Simulation summary

At the PBEsol level, orthorhombic SnGeO4 in Cmmm shows a longest O bond length in the first coordination shell of 2.080 Å.